* LiAlZr₆I₁₂ (213̄1) surface (No. 148): r²SCAN+rVV10 γ_surf 0.3 J m⁻²
* B₃AsP₂ (101̄1) surface (No. 156): r2SCAN (remark: may be polar) γ_surf 1.9 J m⁻²
* β-divanadium pentoxide (001) surface (No. 11): r²SCAN+U+rVV10 γ_surf 0.4 J m⁻²
* Na₃NbSe₄ (111) surface (No. 43): r²SCAN+rVV10 γ_surf 0.4 J m⁻²
* Ba₂SiTe₄ (010) surface (No. 11): r²SCAN+rVV10 γ_surf 0.4 J m⁻²
* Mg2Cu3Si (P63/mmc), (10-10) surface: r2SCAN γ_surf 1.3 J m⁻²
* NaSr₄GaAs₂Te₃ (123̄) surface (No. 14): r²SCAN+rVV10 γ_surf 0.4 J m⁻²
* Pt₄Be (110) surface (No. 87): r2SCAN γ_surf 1.6 J m⁻²
* ZnGa₂SnN₄ (230) surface (No. 31): r²SCAN+rVV10 γ_surf 1.9 J m⁻²
* AgAu₂TaSe₄ (110) surface (No. 111): r²SCAN+rVV10 γ_surf 0.6 J m⁻²
* RbW₂O₆ (111) surface (No. 227): r2SCAN γ_surf 0.7 J m⁻²
* Sr₁₁GdBi₁₁Cu₁₂MgS₃₆ (111) surface (No. 6): r2SCAN (remark: perhaps lowered by a distortion) γ_surf 0.5 J m⁻²
* Mg₃Ni₂ (211) surface (No. 213), no spin: r2SCAN γ_surf 1.1 J m⁻²
* YAcSe₃ (001) surface (No. 63): r²SCAN+rVV10 γ_surf 0.9 J m⁻²
* BiCuS (010) surface (No. 1): r2SCAN γ_surf 0.3 J m⁻²
* CdInSbTe (011̄8) surface (No. 160): r²SCAN+rVV10 γ_surf 0.5 J m⁻²
* Ho₂ScHfRe₄Os₄ (011̄3) surface (No. 156): r2SCAN γ_surf 2.6 J m⁻²
* Y₃ZrTiSn₃ (112̄2) surface (No. 188): r2SCAN γ_surf 1.2 J m⁻²
* GdTi₄C₂O₄ (101) surface (No. 10): r2SCAN γ_surf 1.4 J m⁻²
* RuIr₃Ga₄ (110) surface (No. 229): r2SCAN γ_surf 1.7 J m⁻²
* ScW2B4 (Immm), (015) surface: r2SCAN γ_surf 2.8 J m⁻²
* ScNiCu₂ (101) surface (No. 59), no spin: r2SCAN γ_surf 1.8 J m⁻²
* FeRh (P4/nmm), (111) surface: r2SCAN γ_surf 2.3 J m⁻²
* La₄YON₄ (201) surface (No. 12): r²SCAN+rVV10 γ_surf 1.2 J m⁻²